compound & system & method & remark & result \\
\hline
beta-SiC & B-B pair (BC–BC), 3C polytype, charge -1, spin 1/2, about C2v symmetry, nucleus: C with 4 Si at 1.87 to 1.90 Å, 3.11 Å from the atom with the most spin, mean of 4 alike & PBEsol on HSE06 geometries & - & isotropic ¹³C hyperfine coupling a 1.31 MHz; axial ¹³C hyperfine coupling b (A∥ = a + 2b) 1.20 MHz; net spin on the atom (in its Voronoi cell) 0.010 electrons \\
cubic diamond (C) & Ga at a substitutional site (GaC), charge +1, spin 1, about C3v symmetry, nucleus: C with 3 C at 1.49 to 1.51 Å and 1 Ga at 1.82 Å, with the most spin, mean of 3 alike & r²SCAN on HSE06 geometries & probably depends on the cell's size; in a test radical the isotropic part was over 25% off the all-electron value & isotropic ¹³C hyperfine coupling a 15.4 MHz; axial ¹³C hyperfine coupling b (A∥ = a + 2b) 12.1 MHz \\